DFT results

## BaGaSiF (P4/nmm)
PBEsol results
min. optical phonon freq. at Γ (imag. as negative): 62.12 cm⁻¹

## Ti2Ta3WC3 (P3m1)
PBEsol results
min. optical phonon freq. at Γ (imag. as negative): -42.87 cm⁻¹

## SrCuIn2Ge (I4mm)
PBEsol results
min. optical phonon freq. at Γ (imag. as negative): 76.41 cm⁻¹
e-ph resistivity at 300 K (I ∥ ab): 10.12 uOhm cm
phonon contribution to the c-axis resistivity at 300 K: 34.13 uOhm cm
electron-phonon coupling parameter: 0.274
electron mean free path (EMFP) at 300 K: 15.94 nm

## Ba2AgGa (R3m)
SevenNet-l3i5 (machine-learned potential) results
min. optical phonon freq. at Γ (imag. as negative): 15.45 cm⁻¹

## AsSeBr (P21/m)
rev-vdW-DF2 results
min. optical phonon freq. at Γ (imag. as negative): 66.75 cm⁻¹

## BaYB2O6 (R-3)
HSE06 results
min. optical phonon freq. at Γ (imag. as negative): 53.01 cm⁻¹

## ordered Ga0.4Al0.6P (R3m)
PBEsol results
min. optical phonon freq. at Γ (imag. as negative): 63.82 cm⁻¹
relative permittivity εr (electronic contribution, averaged over directions): 9.187
long-wavelength index of refraction (isotropic average): 3.031
signed birefringence (nε − nω): -0.021

## WMoS4 (Amm2)
rVV10 results
min. optical phonon freq. at Γ (imag. as negative): 141.3 cm⁻¹

## Ag5BiF8 (C2/m)
PBEsol results
min. optical phonon freq. at Γ (imag. as negative): -31.44 cm⁻¹
relative permittivity εr (electronic contribution, averaged over directions): 3.854
long-wavelength index of refraction (isotropic average): 1.963

## BaSrAgBi (F-43m)
MACE-MPA-0 (machine-learned potential) results
min. optical phonon freq. at Γ (imag. as negative): 60.12 cm⁻¹

## Hf3ZrNb2N6 (P-6m2)
MACE-MPA-0 (machine-learned potential) results
min. optical phonon freq. at Γ (imag. as negative): 68.68 cm⁻¹

## LuZrSbO6 (P312)
SevenNet-0 (machine-learned potential) results
min. optical phonon freq. at Γ (imag. as negative): 94.66 cm⁻¹